{"compound": "amorphous Si3N4 with 4.3 NH2 and 4.3 NH per nm²", "system": "reaction [C6H4N3]* + HfCp(NMe2)3 → NMe2* + [C6H4N3]Hf(C5H5)(NMe2)2 (HfCp(NMe2)3 = (cyclopentadienyl)tris(dimethylamido)hafnium) at a full inhibitor layer of benzotriazole (bound by benzotriazole + NH2* → C6H4N3* + NH3; 3.4 per nm²), less one molecule per cell,, 1.16 nm² cell", "method": "rev-vdW-DF2//r²SCAN+rVV10", "remark": "not checked against measurements; its edge-sharing tetrahedra may be unusually reactive; one patch of a glass that a learned potential made; the slab has a lower form", "saddle-point energy relative to the isolated reactants [eV]": 1.58, "E_a from the adsorbed state [eV]": 2.39, "reaction energy before product desorption, relative to the separated reactants [eV]": -1.62, "ΔE, separated reactants → separated products [eV]": -0.69}
{"compound": "bare Mo(110)", "system": "reaction MoOCl4 → MoCl4* + O*, 1.12 nm² cell", "method": "rev-vdW-DF2//r²SCAN+rVV10", "remark": "r2SCAN+rVV10 missed its lab check on barriers; a higher saddle may lie on the way; a structure isn't fully relaxed; an unconfirmed saddle", "saddle-point energy relative to the isolated reactants [eV]": -5.66}
{"compound": "bare (0001) face of ruthenium", "system": "reaction [C5H6O2]H* + Hf(NMe2)4 → [C5H6O2]Hf(NMe2)3* + HNMe2 (Hf(NMe2)4 = tetrakis(dimethylamido)hafnium) at a full inhibitor layer of acetylacetone (enol) (bound by Hacac → C5H7O2* + ½ H2; 2.5 per nm²), slab cell with a surface area of 1.57 nm²", "method": "r²SCAN+rVV10", "remark": "not checked against measurements", "saddle-point energy relative to the isolated reactants [eV]": -0.18, "E_a from the adsorbed state [eV]": 0.80, "reaction energy before product desorption, relative to the separated reactants [eV]": -1.59, "ΔE, separated reactants → separated products [eV]": -0.90}
{"compound": "methylated amorphous SiO2 as a model for SiOCH, with 2.8 Si–CH3 nm⁻² and 1.4 OH nm⁻²", "system": "reaction RuCpEt(CO)2 → Ru(C5H5)Et(CO)* + CO (RuCpEt(CO)2 = dicarbonyl(cyclopentadienyl)(ethyl)ruthenium) at a full inhibitor layer of (dimethylamino)trimethylsilane (bound by SiMe3(NMe2) + H* → SiC3H9* + C2H7N; 0.7 per nm²), slab cell with a surface area of 1.45 nm²", "method": "rev-vdW-DF2//r²SCAN+rVV10", "remark": "not checked against measurements; an unconfirmed saddle; one patch of a glass that a learned potential made; the slab may have a lower form", "saddle-point energy relative to the isolated reactants [eV]": 1.84, "E_a from the adsorbed state [eV]": 2.40, "change in transition-state energy on inhibition, inhibited minus uninhibited, most favourable site on each surface [eV]": 0.45}
{"compound": "bare (110) face of tungsten", "system": "reaction [CH3O3S]* + Hf(NMe2)4 → NMe2* + [CH3O3S]Hf(NMe2)3* (Hf(NMe2)4 = tetrakis(dimethylamido)hafnium) at a full inhibitor layer of methanesulfonic acid (bound by MeSO3H → CH3SO3* + ½ H2; 6.1 per nm²), slab cell with a surface area of 1.48 nm²", "method": "rev-vdW-DF2//r²SCAN+rVV10", "remark": "not checked against measurements; an inhibitor lifts off the surface, over an unknown barrier; from a constrained structure, not a true saddle; includes a rearrangement of the surface", "saddle-point energy relative to the isolated reactants [eV]": 6.49, "E_a from the adsorbed state [eV]": 7.14}
{"compound": "hydroxylated monoclinic ZrO2(-111) facet bearing 4.5 bridging OH groups per square nanometer", "system": "reaction O-H* + Ru(EtCp)2 → O-Ru(EtCp)* + EtCpH (Ru(EtCp)2 = bis(ethylcyclopentadienyl)ruthenium) at a full inhibitor layer of bis(dimethylamino)dimethylsilane (bound by SiMe2(NMe2)2 + H* → SiC4H12N* + C2H7N; 2.3 per nm²), slab cell with a surface area of 1.33 nm²", "method": "r²SCAN+rVV10", "remark": "not checked against measurements; from a constrained structure, not a true saddle; the reference layer relaxed to a lower form", "saddle-point energy relative to the isolated reactants [eV]": 6.13, "E_a from the adsorbed state [eV]": 6.71, "change in transition-state energy on inhibition, inhibited minus uninhibited, most favourable site on each surface [eV]": 5.34}
{"compound": "amorphous Al2O3 film surface with an areal OH density of 7.2/nm²", "system": "reaction Mo(CO)6 → Mo(CO)5* + CO at a full inhibitor layer of benzenethiol (bound by PhSH + OH* → C6H5S* + H2O; 2.7 per nm²), slab cell with a surface area of 1.11 nm²", "method": "ωB97M-V//r²SCAN+rVV10", "remark": "not checked against measurements; an unconfirmed saddle; one patch of a glass that a learned potential made; the slab has a lower form", "saddle-point energy relative to the isolated reactants [eV]": 1.67, "E_a from the adsorbed state [eV]": 2.58}
{"compound": "amorphous HfO2 film surface with an areal OH density of 6.7/nm²", "system": "reaction MoO2Cl2 → MoO2Cl* + Cl* at a full inhibitor layer of acetylacetone (enol) (bound by Hacac + OH* → C5H7O2* + H2O; 3.3 per nm²), slab cell with a surface area of 1.19 nm²", "method": "HSE06-D3(BJ)//r²SCAN+rVV10", "remark": "not checked against measurements; from a constrained structure, not a true saddle; one patch of a glass that a learned potential made; the top may be a constrained point on the way into the layer", "saddle-point energy relative to the isolated reactants [eV]": 0.09, "change in transition-state energy on inhibition, inhibited minus uninhibited, most favourable site on each surface [eV]": 1.93}
{"compound": "pristine (100) surface of TiN", "system": "reaction Mo(PhEt)2 → C16H19Mo* + H* (by C-H scission, on the surface's metal atoms; Mo(PhEt)2 = bis(ethylbenzene)molybdenum) at a full inhibitor layer of aniline (bound by aniline → C6H6N* + ½ H2; 4.5 per nm²), slab cell with a surface area of 1.78 nm²", "method": "optB88-vdW//r²SCAN+rVV10", "remark": "not checked against measurements; a structure isn't fully relaxed; from a constrained structure, not a true saddle", "saddle-point energy relative to the isolated reactants [eV]": 3.51, "E_a from the adsorbed state [eV]": 4.42, "change in transition-state energy on inhibition, inhibited minus uninhibited, most favourable site on each surface [eV]": 3.62}
{"compound": "bare (111) face of copper", "system": "reaction Si2Cl6 → Si(SiCl3)Cl2* + Cl*, slab cell with a surface area of 0.88 nm²", "method": "r²SCAN+rVV10", "remark": "this method missed its lab check on barriers", "saddle-point energy relative to the isolated reactants [eV]": -0.01}
{"compound": "amorphous Ta2O5 with 4.7 OH per nm²", "system": "reaction O-H* + HfCp(OMe)3 → O-Hf(C5H5)(OMe)2* + MeOH (HfCp(OMe)3 = (cyclopentadienyl)trimethoxohafnium), 1.27 nm² cell", "method": "HSE06-D3(BJ)//r²SCAN+rVV10", "remark": "r2SCAN+rVV10 missed its lab check on barriers; one patch of a glass that a learned potential made; the slab has a lower form", "saddle-point energy relative to the isolated reactants [eV]": -1.73}